interstitial boron impurity at the Σ9 (114)[1-10] symmetric tilt grain boundary in body-centred cubic tungsten, 0 K tensile test normal to the grain boundary with no lateral cell relaxation, one B atom for every 0.21 nm² of boundary, 34-site bicrystal model measuring 4.5 Å in its narrowest direction with a boundary every 13 Å, original gauge length for strain taken as the clean bicrystal's length / r²SCAN / distance between the W-W neighbours that the load stretches most (at 0% strain) 3.12 Å / radius of the largest void, to the nearest nucleus (at 0% strain) 1.9 Å